Simulation summary

wolframite-type FeVO₄, (001) facet, 9.5 Å thick film by HISS (remark: not the ground state) → magnetic moment 0.83 μB per atom